ωB97X-D3(BJ) predicts that the pre-reactive complex for the protonolysis reaction SiF3OH + H2O → SiF2(OH)2 + HF in the gas phase (singlet) has a Si-F distance (bond that the reaction breaks) of 1.58 Å, a Si-F Mayer bond order (bond that the reaction breaks) of 1.14, a H-O distance (bond that the reaction breaks) of 0.97 Å, a H-O Mayer bond order (bond that the reaction breaks) of 0.99, a Si-O distance (bond that the reaction forms) of 3.64 Å and a Si-O Mayer bond order (bond that the reaction forms) of 0.03. ωB97X-D3(BJ) predicts that the transition state of the gas-phase ligand exchange SiF3CH2CH3 + Zn(C2H5)2 → SiF2(CH2CH3)2 + Zn(C2H5)F (singlet path) has a Si-F distance (breaking bond) of 1.67 Å, a Si-F Mayer bond order (breaking bond) of 0.94, a Zn-C distance (breaking bond) of 2.03 Å, a Zn-C Mayer bond order (breaking bond) of 0.72, a Si-C distance (forming bond) of 2.40 Å and a Si-C Mayer bond order (forming bond) of 0.38. ωB97X-D3(BJ) gives the post-reaction complex of the ligand exchange NbH3F2 + SiH4 → NbH4F + SiH3F in the gas phase (singlet) a Si-F distance (bond that the reaction forms) of 1.61 Å and a Si-F Mayer bond order (bond that the reaction forms) of 1.10. ωB97X-D3(BJ) predicts that the RuF5···SiH3N(CH3)2 reactant complex on the gas-phase ligand-exchange pathway to Ru(N(CH3)2)F4 + SiH3F (quartet) has a Si-F distance (bond that the reaction forms) of 2.66 Å and a Si-F Mayer bond order (bond that the reaction forms) of 0.08. ωB97X-D3(BJ) gives the transition state of the gas-phase ligand exchange HfF4 + SiH(CH3)3 → HfHF3 + SiF(CH3)3 (singlet path) a Si-F distance (forming bond) of 1.88 Å and a Si-F Mayer bond order (forming bond) of 0.54.